1. SrAu2Al2 (space group I4/mmm): DFT (PBEsol) (remark: doubtful) c-axis unscreened plasma energy 4.655 eV